Calculated properties

r2SCAN+rVV10 predicts that glassy Si0.75Y0.17Al0.08O0.714N0.774 (remark: a learned potential made the glass) has a gravimetric density of 3.267 g/cm^3, an elastic modulus (E) of 151.915 GPa, an average number of nearest neighbors per cation of 4.379, an average bond length of 1.869 Å and a formation energy per atom of -2.079 eV atom⁻¹.
r2SCAN+rVV10 predicts that amorphous As26Ge14S60 (remark: a learned potential made the glass; its conductivities tend to be high) has a minimum thermal conductivity κ_min at room temperature from the Cahill model of 0.32 W/(m·K), a high-T Cahill-Watson-Pohl minimum thermal conductivity of 0.32 W/(m·K), a longitudinal sound speed cL of 2.52 km s⁻¹ and a transverse elastic wave velocity of 1.37 km s⁻¹.
r2SCAN+rVV10 predicts that amorphous Ge38Ga29Se33 (remark: a learned potential made the glass) has a Born effective charge averaged over Ga atoms of 2.26 e, a Born effective charge averaged over Ge atoms of 0.30 e and a Born effective charge averaged over Se atoms of -2.35 e.
r2SCAN with HSE06's shift predicts that glassy (SiO2)0.81(Nb2O5)0.161(La2O3)0.03 (remark: a learned potential made the glass) has a computed Tauc gap of 4.924 eV and an index of refraction at 633 nm of 1.646.
r2SCAN+rVV10 predicts that glassy Ge8Sb22S70 (remark: a learned potential made the glass) has a harmonic specific heat at 100 K of 0.257 J/g·K, a harmonic specific heat at 150 K of 0.327 J/g·K, a harmonic specific heat at 200 K of 0.368 J/g·K, a harmonic specific heat at 250 K of 0.394 J/g·K, a harmonic specific heat at room temperature of 0.409 J/g·K and a harmonic specific heat at 400 K of 0.427 J/g·K.
r2SCAN+rVV10 predicts that glassy Hf0.74Al0.26O1.055N0.543 (remark: a learned potential made the glass) has a clamped-ion relative permittivity of 5.03 and an ε_static of 22.0.
r2SCAN predicts that melt-quenched amorphous Ni54Ti27Mo19 (remark: a learned potential made the glass) has a harmonic specific heat at 100 K of 0.229 J/g·K, a harmonic specific heat at 150 K of 0.302 J/g·K, a harmonic specific heat at 200 K of 0.338 J/g·K, a harmonic specific heat at 250 K of 0.357 J/g·K, a harmonic specific heat at room temperature of 0.369 J/g·K and a harmonic specific heat at 400 K of 0.380 J/g·K.
r2SCAN+rVV10 predicts that amorphous Zn65In35 oxide (remark: a learned potential made the glass; this method failed its lab check; its conductivities tend to be low) has a kAF (T = 100 K) of 0.471 W/(m·K), a kAF (T = 150 K) of 0.605 W/(m·K), a kAF (T = 200 K) of 0.694 W/(m·K), a kAF (T = 250 K) of 0.755 W/(m·K), a kAF (T = 400 K) of 0.844 W/(m·K) and a kAF (T = 500 K) of 0.869 W/(m·K).
HSE06 gives holes trapped by the film itself in glassy La40O60 (at.%) (remark: this method missed its lab check; a learned potential made the glass) a trap level σ over sites (vertical transition +1 → 0, energies from Ev) of 0.11 eV.
r2SCAN+rVV10 gives glassy Ge10As5Te40Se45 (remark: a learned potential made the glass; this method failed its lab check; its conductivities tend to be low) a kAF (T = 100 K) of 0.119 W/(m·K), a kAF (T = 150 K) of 0.124 W/(m·K), a kAF (T = 200 K) of 0.125 W/(m·K), a kAF (T = 250 K) of 0.126 W/(m·K), a kAF (T = 400 K) of 0.127 W/(m·K) and a kAF (T = 500 K) of 0.128 W/(m·K).
r2SCAN+rVV10 predicts that glassy Sb17Te83 (remark: a learned potential made the glass) has a specific mass of 5.82 g/cm^3.
r2SCAN+rVV10 predicts that glassy (La2O3)0.56(Al2O3)0.44 (remark: a learned potential made the glass) has a harmonic specific heat at 500 K of 0.490 J/g·K and a harmonic specific heat at 600 K of 0.506 J/g·K.
r2SCAN+rVV10 predicts that glassy (Al2O3)0.496(P2O5)0.212(SiO2)0.23(La2O3)0.062 (remark: a learned potential made the glass) has a harmonic specific heat at 500 K of 0.873 J/g·K and a harmonic specific heat at 600 K of 0.924 J/g·K.
HSE06 predicts that substitutional W on the Nb site in glassy Nb28.57O71.43 (at.%) (remark: this method failed its lab check; a learned potential made the glass) has a CTL standard deviation across sites, (+1/0), relative to E_VBM of 0.14 eV.
HSE06 predicts that glassy Ge7Si6As39S48 (remark: a learned potential made the glass) has a computed electronic band gap ignoring tail states of 2.496 eV.
r2SCAN with HSE06's shift predicts that glassy Si0.47B0.28Al0.25O0.745N0.66 (remark: a learned potential made the glass) has a computed Tauc gap of 5.036 eV and an index of refraction at 633 nm of 1.750.
r2SCAN with HSE06's shift gives glassy Ge22Se63S15 (remark: a learned potential made the glass; this method failed a lab check: Tauc gap, between like materials) a computed Tauc gap of 1.937 eV.
HSE06 predicts that an O vacancy in glassy Al25Hf12.5O62.5 (at.%) (mean over sites, Fermi level at the valence band's top, against O2 molecules) (remark: this method failed its lab check; a learned potential made the glass) has a formation energy E^f[X^q] at q = +2 of -2.35 eV, a formation energy E^f[X^q] at q = +1 of 2.00 eV, a formation energy E^f[X^q] at q = 0 of 6.18 eV, a formation energy E^f[X^q] at q = -1 of 11.34 eV and a formation energy E^f[X^q] at q = -2 of 16.64 eV.
r2SCAN with HSE06's shift predicts that glassy In16Ge46Se38 (remark: a learned potential made the glass) has an index of refraction at 1550 nm of 4.232.
r2SCAN+rVV10 gives amorphous Ta40Si39Hf21 oxide (remark: a learned potential made the glass) a gravimetric density of 5.623 g/cm^3, an elastic modulus (E) of 77.101 GPa, an average number of nearest neighbors per cation of 4.984, an average bond length of 1.875 Å and a formation energy per atom of -3.121 eV atom⁻¹.
r2SCAN+rVV10 gives glassy (SnO2)0.667(ZnO)0.275(In2O3)0.058 (remark: a learned potential made the glass; this method failed its lab check; its conductivities tend to be low) a kAF (T = 600 K) of 0.926 W/(m·K).
HSE06 gives substitutional Tl on the Ti site in glassy Ti33.33O66.67 (at.%) (remark: this method failed its lab check; a learned potential made the glass) a CTL standard deviation across sites, (0/-1), relative to E_VBM of 0.14 eV, a CTL standard deviation across sites, (-1/-2), relative to E_VBM of 0.25 eV, a CTL standard deviation across sites, (-2/-3), relative to E_VBM of 0.62 eV and a CTL standard deviation across sites, (-1/-3), relative to E_VBM of 0.41 eV.
r2SCAN+rVV10 predicts that glassy In18Ge30Te52 (remark: a learned potential made the glass; this method failed its lab check; its conductivities tend to be low) has a kAF (T = 600 K) of 0.159 W/(m·K).
HSE06 gives glassy Si0.54La0.46O0.885N0.59 (remark: a learned potential made the glass) a computed Eg (with band tails) of 4.106 eV.
r2SCAN+rVV10 gives glassy (Al2O3)0.481(SiO2)0.519 (remark: a learned potential made the glass) a harmonic specific heat at 100 K of 0.238 J/g·K, a harmonic specific heat at 150 K of 0.404 J/g·K, a harmonic specific heat at 200 K of 0.549 J/g·K, a harmonic specific heat at 250 K of 0.669 J/g·K, a harmonic specific heat at room temperature of 0.767 J/g·K and a harmonic specific heat at 400 K of 0.908 J/g·K.
r2SCAN+rVV10 predicts that glassy (SiO2)0.72(B2O3)0.143(ZnO)0.137 (remark: a learned potential made the glass; the cells have voids) has a Born effective charge averaged over B atoms of 2.25 e, a Born effective charge averaged over O atoms of -1.61 e, a Born effective charge averaged over Si atoms of 3.23 e and a Born effective charge averaged over Zn atoms of 1.86 e.
r2SCAN+rVV10 gives glassy (ZrO2)0.758(Ta2O5)0.205(Nb2O5)0.037 (remark: a learned potential made the glass) a gravimetric density of 6.310 g/cm^3, an elastic modulus (E) of 115.157 GPa, an average number of nearest neighbors per cation of 6.280, an average bond length of 2.080 Å and a formation energy per atom of -3.379 eV atom⁻¹.
r2SCAN+rVV10 gives glassy (B2O3)0.19(GeO2)0.274(ZrO2)0.274(SiO2)0.262 (remark: a learned potential made the glass) a specific mass of 3.31 g/cm^3.
r2SCAN predicts that melt-quenched amorphous Co66W6B28 (remark: a learned potential made the glass) has a harmonic specific heat at 500 K of 0.438 J/g·K and a harmonic specific heat at 600 K of 0.448 J/g·K.
r2SCAN gives glassy (ZnO)0.701(In2O3)0.299 (remark: a learned potential made the glass) a static k value of 14.064.
r2SCAN+rVV10 predicts that glassy (Ta2O5)0.508(ZrO2)0.413(Al2O3)0.079 (remark: a learned potential made the glass; this method failed its lab check; its conductivities tend to be low) has a kAF (T = 100 K) of 0.378 W/(m·K), a kAF (T = 150 K) of 0.520 W/(m·K), a kAF (T = 200 K) of 0.624 W/(m·K), a kAF (T = 250 K) of 0.700 W/(m·K), a kAF (T = 400 K) of 0.830 W/(m·K) and a kAF (T = 500 K) of 0.872 W/(m·K).
r2SCAN+rVV10 gives amorphous Zn19Te81 oxide (remark: a learned potential made the glass; this method failed its lab check; its conductivities tend to be low) a kAF (T = 100 K) of 0.305 W/(m·K), a kAF (T = 150 K) of 0.385 W/(m·K), a kAF (T = 200 K) of 0.441 W/(m·K), a kAF (T = 250 K) of 0.481 W/(m·K), a kAF (T = 400 K) of 0.547 W/(m·K) and a kAF (T = 500 K) of 0.568 W/(m·K).